Within r²SCAN, one F atom replacing one O atom in amorphous Ga-Zn oxide (Ga:Zn atomic ratio 5:1) (O site originally coordinated by three Ga atoms at 1.85, 1.85 and 1.89 Å) (remark: a learned potential made the glass; not checked against measurements; one site in one model; the ion has left its site, so it's more like an interstitial near a neutral vacancy; a lower form of another sort isn't counted) is found to have a transition level (+1/−1) below Ec of 0.05 eV.
Within HSE06 (relaxed in HSE06), substitutional N at the O site in a-InGaZnO with In:Ga:Zn = 2:3:1 (at an O site with original bond lengths of 1.83 and 1.87 Å (Ga–O) and 2.16 Å (In–O)) (remark: a learned potential made the glass; not checked against measurements, and a related check on crystals missed; one site in one model) is found to have a donor level (+1/0) below Ec of 1.06 eV, an acceptor level (0/−1) below Ec of 1.27 eV, a transition level (+1/−1) above Ev of 1.41 eV, a donor level (+1/0) above Ev of 1.52 eV and an acceptor level (0/−1) above Ev of 1.30 eV.
Within HSE06, a molecule of O₂ occupying an interstice of the amorphous In₂O₃ network (site beside a cavity, triplet O₂ when q = 0, no metal–O bond at either end) (remark: a learned potential made the glass; not checked against measurements, and a related check on crystals missed; one site in one model) is found to have a transition level (0/−2) below Ec of 0.03 eV, an acceptor level (0/−1) below Ec of 0.34 eV and a double acceptor level (−1/−2) below Ec of -0.27 eV.
Within HSE06 (relaxed in HSE06), fluorine incorporated in place of oxygen in an amorphous InGaZnO₄ network quenched at 3 kelvin per picosecond (O site coordinated by one Ga (1.88 Å), two Zn (2.02, 2.10 Å) and one In (2.29 Å) in the pristine host) (remark: a learned potential made the glass; not checked against measurements; one site in one model; the ion has left its site, so it's more like an interstitial near a neutral vacancy) is found to have a transition level (+1/−1) below Ec of -0.72 eV.